First-principles data

Within r²SCAN, Ta4V2C3S3 (C2/c) is found to have a plasma frequency of 2.48 eV, a square root of the mean-square Fermi velocity of 2.82 ×10⁵ m/s, a ρ_0λ product of 24.7 ×10⁻¹⁶ Ω m², a smallest principal plasma frequency of 1.52 eV, a maximum plasma frequency of 2.85 eV and a resistivity–mean free path product along the best axis of 18.8 ×10⁻¹⁶ Ω m². W2Rh5Pt (No. 38) was studied in r²SCAN, where its elastic stiffness C44 equals 147 GPa, its elastic stiffness C55 equals 117 GPa and its elastic stiffness C66 equals 119 GPa. CsWSbO6 (Ima2) was studied in r²SCAN+SOC, where its valence-band spin splitting equals 0.00 meV, its conduction band spin-splitting energy equals 36 meV and its spin-splitting strength α in the conduction band equals 0.29 eV Å. Within r²SCAN, La4CuN (No. 59) is found to have a net magnetization of 0.00 μ_B/atom. Within r²SCAN, Li3Mg2BrO6 (No. 12) is found to have a magnitude of the Br quadrupole coupling constant of 13.2 MHz and a highest ν_NQR(Br) of 6.93 MHz. RbCd(SO4)2 (No. 147) was studied in HSE, where its largest absolute integrated magnetization in any O atomic sphere equals 0.13 μ_B. Within r²SCAN shifted to the HSE06 gap, CaCeN2 (I41/amd) is found to have a zero-frequency electronic refractive index of 2.78, a high-frequency dielectric constant of 7.72, a n at 589 nm of 3.23, an optical anisotropy Δn in the long-wavelength limit of 0.134, a Δn(589 nm) of 0.105 and a direct-transition absorption onset at α = 1 × 10⁴ cm⁻¹ of 2.32 eV. CaReO4 (No. 60) was studied in HSE, where its largest absolute integrated magnetization in any Re atomic sphere equals 0.40 μ_B. HfIr2Au (No. 123) was studied in r²SCAN, where its bulk resistivity times mean free path along the axis where the product is largest equals 13.2 ×10⁻¹⁶ Ω m². Within r²SCAN+rVV10, Rb2Cr2GeSe6 (No. 12) is found to have an average QTAIM charge of Rb of 0.80 e, an average QTAIM charge of Cr of 1.28 e, an average QTAIM charge of Ge of 1.08 e and an average QTAIM charge of Se of -0.87 e. Within r²SCAN+rVV10, CsRbMgI4 (No. 11) is found to have a mean Cs Bader volume of 41.9 Å³, a mean Rb Bader volume of 30.7 Å³, a mean Mg Bader volume of 6.9 Å³ and a mean I Bader volume of 59.2 Å³. Within r²SCAN, MoAl3 (Immm) is found to have a Re(ε) at 633 nm of 25 and an Im(ε) at 633 nm of 19. Within r²SCAN, KAgPO4 (No. 33) is found to have a CBM effective mass of 2.30 m₀. K2Cu2Te5 (Cmcm) was studied in r²SCAN+rVV10, where its lightness in the CIE L*a*b* color space equals 67, its CIE 1976 a* coordinate equals -6, its b* equals 8 and its chroma C* equals 10. Within r²SCAN, Li4Ge5O12 (P-1) is found to have a formation energy of -2.00 eV atom⁻¹. Within r²SCAN, Li10AuN3 (No. 187) is found to have a formation energy relative to the convex hull of 8 meV/atom, a cohesive energy of 2.85 eV atom⁻¹, a ρ_calc of 2.90 g/cm^3 and a DFT+SOC formation energy of -0.443 eV atom⁻¹.